First-principles data

reaction CO* → C* + O* on Al-terminated RuAl(100) precovered with 11.2 CO per nm², 1.07 nm² surface supercell | harmonic transition-state theory on rev-vdW-DF2 (remark: this method missed its lab check on clean surfaces' barriers; the surface itself rearranges) | log10 of the forward rate constant in s⁻¹ (200 °C) -12.2 | log10 of the forward rate constant in s⁻¹ (300 °C) -8.6 | log10 of the forward rate constant in s⁻¹ (400 °C) -6.0 | log10 of the reaction probability per collision from the gas (300 °C, if the layer doesn't block it) -21.4
RhF6* → RhF5* + F* on Rh(111) already carrying 9.9 × 10¹⁴ Si adatoms/cm², 1.01 nm² surface supercell | harmonic transition-state theory on r2SCAN+rVV10//rev-vdW-DF2 (remark: the same calculation in rev-vdW-DF2 missed its lab check on clean surfaces' barriers; an adsorbed state may be short-lived; it may split as it lands; the slab's lower magnetic state isn't used; may be too fast, as any rise to the separated fragments isn't counted; further bonds break past the saddle) | log10 of the forward rate constant in s⁻¹ (200 °C) 12.0 | log10 of the forward rate constant in s⁻¹ (300 °C) 12.2 | log10 of the forward rate constant in s⁻¹ (400 °C) 12.3
reaction Al(MeCp)I* → AlI* + (MeCp)* on Al-terminated D023-ZrAl3(110) | harmonic transition-state theory on optB88-vdW//rev-vdW-DF2 (remark: the same calculation in rev-vdW-DF2 missed its lab check on barriers) | log10 of the forward rate constant in s⁻¹ (200 °C) 8.0 | log10 of the forward rate constant in s⁻¹ (300 °C) 8.7 | log10 of the forward rate constant in s⁻¹ (400 °C) 9.3 | log10 of the backward rate constant in s⁻¹ (300 °C, per site at unit coverages) 10.5
*RuO4 → *RuO3 + *O on CO*-precovered Ru(10-15), 8.9 CO* nm⁻², 1.35 nm² surface supercell | harmonic transition-state theory on optB88-vdW//rev-vdW-DF2 (remark: the same calculation in rev-vdW-DF2 missed its lab check on clean surfaces' barriers; the layer rearranges into a higher form than its reference, and a lower one may exist; the barrier may be too high, as the path starts above the reactants' lowest state; the search may have missed a lower arrangement of the layer; the saddle is mainly another motion than the bond's breaking; may be too fast, as any rise to the separated fragments isn't counted) | log10 of the forward rate constant in s⁻¹ (200 °C) 7.1 | log10 of the forward rate constant in s⁻¹ (300 °C) 8.1 | log10 of the forward rate constant in s⁻¹ (400 °C) 8.8
Si3H8(ads) → SiH3SiH2SiH2(ads) + H(ads) on NiSi2(111) (Si termination, Cl precoverage 8.7 nm⁻²), 1.15 nm² surface supercell | harmonic transition-state theory on r2SCAN+rVV10//rev-vdW-DF2 (remark: the same calculation in rev-vdW-DF2 missed its lab check on clean surfaces' barriers; the surface itself rearranges; the layer rearranges into a higher form than its reference, and a lower one may exist) | log10 of the forward rate constant in s⁻¹ (200 °C) -5.1 | log10 of the forward rate constant in s⁻¹ (300 °C) -2.1 | log10 of the forward rate constant in s⁻¹ (400 °C) -0.1 | log10 of the backward rate constant in s⁻¹ (300 °C, per site at unit coverages) 5.9 | log10 of the reaction probability per collision from the gas (300 °C, if the layer doesn't block it) -15.5
reaction Ir(C2H4)2(acac)* + H* → Ir(C2H4)2* + Hacac* on Ir(211), Hacac: acetylacetone (enol), acac: acetylacetonate | harmonic transition-state theory on RPBE//rev-vdW-DF2 (remark: DFT didn't follow the whole path) | log10 of the forward rate constant in s⁻¹ (200 °C, per site at unit coverages) 6.0 | log10 of the forward rate constant in s⁻¹ (300 °C, per site at unit coverages) 7.2 | log10 of the forward rate constant in s⁻¹ (400 °C, per site at unit coverages) 8.1 | log10 of the backward rate constant in s⁻¹ (300 °C, per site at unit coverages) -9.2
elementary step CH2NH2* → CH2NH* + H* at the Si/Ti-terminated (0001) surface of Ti5Si3 | harmonic transition-state theory on RPBE//rev-vdW-DF2 (remark: the program warned about an electronic state) | log10 of the forward rate constant in s⁻¹ (200 °C) 1.5 | log10 of the forward rate constant in s⁻¹ (300 °C) 3.6 | log10 of the forward rate constant in s⁻¹ (400 °C) 5.0 | log10 of the backward rate constant in s⁻¹ (300 °C, per site at unit coverages) -3.9
reaction AlH(Me-amd)* → AlH* + Me-amd* on Al-terminated NiAl(100), Me-amd: N,N'-dimethylacetamidinate | harmonic transition-state theory on rev-vdW-DF2 (remark: this method missed its lab check on barriers) | log10 of the forward rate constant in s⁻¹ (200 °C) 6.7 | log10 of the forward rate constant in s⁻¹ (300 °C) 8.0 | log10 of the forward rate constant in s⁻¹ (400 °C) 8.9 | log10 of the backward rate constant in s⁻¹ (300 °C, per site at unit coverages) 5.2